First-principles data

| crystal | symmetry | system | method | remark | substitution energy [eV] |
|---|---|---|---|---|---|
| trigonal NbSn$_{4}$S$_{8}$Se$_{2}$ | P$\bar{3}$m1 | substitutional bromine on the selenium site ($\mathrm{Br_{Se}}$), 1-in-6 replacement | HSE06+D3(BJ) | doubtful: the cells may differ in a second way, such as a distortion that only some of them made, so their differences needn't come from the stated change | -0.16 |
| monoclinic Sc$_{4}$GaAl$_{2}$N$_{7}$ (scandium gallium aluminum nitride) | Cm | substitutional lead on the scandium site ($\mathrm{Pb_{Sc}}$) (site 3 of 4), 1-in-12 replacement | DFT (PBEsol) | - | 7.85 |
| cubic boron arsenide | - | substitutional platinum on the boron site ($\mathrm{Pt_{B}}$), 1-in-27 replacement | SevenNet-l3i5 (machine-learned potential) | - | 1.10 |
| In3Ga2N5 | Imm2 | O substituting for N (site 3 of 3), 1 in 15 | hybrid DFT (HSE06) | doubtful: it includes the strain energy of another functional's geometry | -1.89 |
| In6P5As | P-4m2 | Sb substituting for P (site 2 of 3), 1 in 10 | hybrid DFT (HSE06) | doubtful: it includes the strain energy of another functional's geometry | 0.52 |
| orthorhombic InAl$_{3}$N$_{4}$ (indium aluminum nitride) | Cmmm | substitutional cadmium on the indium site ($\mathrm{Cd_{In}}$), 1-in-4 replacement | DFT (PBEsol) | - | 1.85 |
| La5Ga2 | C2/c | In substituting for Ga, 1 in 8 | SCAN+rVV10 | doubtful: it includes the strain energy of another functional's geometry | -0.13 |
| hexagonal intermetallic YCu$_{2}$Al$_{3}$ | P6/mmm | substitutional hafnium on the yttrium site ($\mathrm{Hf_{Y}}$), 1-in-6 replacement | r²SCAN+D3(BJ)+SOC | doubtful: it includes the strain energy of another functional's geometry | 1.46 |
| rhombohedral WSi$_{4}$C$_{5}$ | R3m | substitutional tin on the silicon site ($\mathrm{Sn_{Si}}$) (site 4 of 4), 1-in-16 replacement | hybrid DFT (HSE06) | doubtful: the cells may differ in a second way, such as a distortion that only some of them made, so their differences needn't come from the stated change | 2.93 |
| tetragonal intermetallic Mg$_{4}$ScRh$_{5}$ | P4/mmm | substitutional calcium on the magnesium site ($\mathrm{Ca_{Mg}}$) (next to 5 Mg, 8 Rh and 1 Sc), 1-in-16 replacement | hybrid DFT (HSE06) | - | 0.94 |
| Cs2PoAt6 | Fm-3m | Al substituting for Po, 1 in 4 | r²SCAN+D3(BJ) | doubtful: it includes the strain energy of another functional's geometry | -0.54 |
| A15 triniobium tin | Pm$\bar{3}$n | substitutional titanium on the tin site ($\mathrm{Ti_{Sn}}$), 1-in-8 replacement | r²SCAN+D3(BJ) | - | 0.49 |
| Sr2Ca6Ir | Fm-3m | La substituting for Ca, 1 in 24 | DFT (r2SCAN) | - | -0.27 |
| LiScRhSb | F-43m | Pd substituting for Rh, 1 in 8 | MS0 | doubtful: it includes the strain energy of another functional's geometry | 0.98 |
| orthorhombic YAlGeO$_{5}$ | Pbam | substitutional indium on the aluminum site ($\mathrm{In_{Al}}$), 1-in-4 replacement | MACE-MPA-0 (machine-learned potential) | - | 4.87 |
| orthorhombic LuAP | Imma | substitutional cadmium on the aluminum site ($\mathrm{Cd_{Al}}$), 1-in-8 replacement | DFT (r2SCAN) | doubtful | 8.80 |
| cubic Ba$_{2}$ZrSnO$_{6}$ (barium zirconium tin oxide) | Fm$\bar{3}$m | substitutional bismuth on the tin site ($\mathrm{Bi_{Sn}}$), 1-in-4 replacement | hybrid DFT (HSE06) | doubtful: it includes the strain energy of another functional's geometry | 3.79 |
| Sc2IrAg | P4/mmm | In substituting for Ir, 1 in 8 | SevenNet-l3i5 (machine-learned potential) | - | 1.18 |
| MgMoN2 | P63/mmc | Te substituting for Mg, 1 in 8 | DFT (PBEsol) | - | 8.83 |
| orthorhombic Sc$_{3}$FeC$_{3}$ (scandium iron carbide) | Cmcm | substitutional osmium on the iron site ($\mathrm{Os_{Fe}}$), 1-in-4 replacement | DFT (r2SCAN) | - | -0.90 |
| tetragonal intermetallic NbRhPtCu | I$\bar{4}$m2 | substitutional palladium on the rhodium site ($\mathrm{Pd_{Rh}}$), 1-in-8 replacement | DFT (LDA) | doubtful: it includes the strain energy of another functional's geometry | 0.11 |
| Sr3Ir4Ga4 | I-42m | Ge substituting for Ga, 1 in 12 | DFT (r2SCAN) | - | -0.20 |
| monoclinic intermetallic Mg$_{4}$CuIn | C2/c | substitutional tin on the magnesium site ($\mathrm{Sn_{Mg}}$) (13-fold site), 1-in-16 replacement | r²SCAN+rVV10 | - | 0.19 |
| tetragonal Hf$_{2}$Ge (hafnium germanide) | I4/mcm | substitutional gold on the germanium site ($\mathrm{Au_{Ge}}$), 1-in-8 replacement | SCAN+rVV10 | doubtful: it includes the strain energy of another functional's geometry | 1.03 |